DFT results

formula  symmetry  system  functional  result
SnZn2SiP4  I-4, no. 82  -  r2SCAN meta-GGA  C13 60.62 GPa; C33 128.1 GPa; C44 65.17 GPa; VRH Poisson's ratio 0.247; longitudinal acoustic velocity (polycrystalline average) 6.088 km s⁻¹; polycrystalline transverse sound velocity 3.528 km s⁻¹
Co4LaCaAs4  P4/mmm, no. 123  -  r2SCAN meta-GGA  C13 78.33 GPa; C33 98.90 GPa; C44 64.99 GPa; highest spin moment of any atom 0.926 μB; VRH Poisson's ratio 0.269; longitudinal acoustic velocity (polycrystalline average) 4.851 km s⁻¹
GaAuPdBa  R3m, no. 160  at the lattice parameters of BaPdCuGa  DFT (PBEsol)  C13 52.34 GPa; C33 94.01 GPa; C44 18.91 GPa; VRH Poisson's ratio 0.349; longitudinal acoustic velocity (polycrystalline average) 3.414 km s⁻¹; polycrystalline transverse sound velocity 1.643 km s⁻¹
InAuCu2  P4/mmm, no. 123  -  r2SCAN meta-GGA  C13 119.5 GPa; C33 144.8 GPa; C44 57.72 GPa; VRH Poisson's ratio 0.372; longitudinal acoustic velocity (polycrystalline average) 3.906 km s⁻¹; polycrystalline transverse sound velocity 1.766 km s⁻¹
Cr2PbSrO8  I-4m2, no. 119  -  r2SCAN meta-GGA  C13 44.16 GPa; C33 177.9 GPa; C44 20.33 GPa; VRH Poisson's ratio 0.379; longitudinal acoustic velocity (polycrystalline average) 4.386 km s⁻¹; polycrystalline transverse sound velocity 1.935 km s⁻¹
Ir6AgNi  P4/mmm, no. 123  at the lattice parameters of PtAgIr6  HSE06 hybrid DFT  C13 202.7 GPa; C33 386.9 GPa; C44 124.5 GPa; highest spin moment of any atom 1.224 μB; VRH Poisson's ratio 0.315; longitudinal acoustic velocity (polycrystalline average) 4.646 km s⁻¹
AlV2  I4/mmm, no. 139  at the lattice parameters of Nb2Al  HSE06 hybrid DFT  C13 30.50 GPa; C33 117.2 GPa; C44 70.14 GPa; VRH Poisson's ratio 0.122; longitudinal acoustic velocity (polycrystalline average) 5.424 km s⁻¹; polycrystalline transverse sound velocity 3.559 km s⁻¹
Bi2SrS4  R-3m, no. 166  -  r²SCAN+D3(BJ)  C13 21.62 GPa; C33 41.20 GPa; C44 21.09 GPa; VRH Poisson's ratio 0.247
Pt4Fe3Si  I4/mmm, no. 139  -  DFT (PBEsol)  C13 173.9 GPa; C33 330.8 GPa; C44 87.71 GPa; highest spin moment of any atom 2.927 μB; VRH Poisson's ratio 0.337; longitudinal acoustic velocity (polycrystalline average) 4.763 km s⁻¹
MoCu2  I4/mmm  -  HSE06 hybrid DFT  C13 150.4 GPa; C33 210.8 GPa; C44 107.9 GPa; VRH Poisson's ratio 0.342; longitudinal acoustic velocity (polycrystalline average) 5.297 km s⁻¹; polycrystalline transverse sound velocity 2.596 km s⁻¹
Hg2Mg3STe4  R3m, no. 160  -  DFT (PBEsol)  C13 27.00 GPa; C33 64.40 GPa; C44 10.45 GPa; VRH Poisson's ratio 0.355; longitudinal acoustic velocity (polycrystalline average) 3.277 km s⁻¹; polycrystalline transverse sound velocity 1.555 km s⁻¹
CuPtCo4  P-6, no. 174  -  r2SCAN meta-GGA  C13 124.4 GPa; C33 378.3 GPa; C44 76.54 GPa; highest spin moment of any atom 2.021 μB; orbital magnetic moment μL of the most magnetic species 0.086 μB; VRH Poisson's ratio 0.346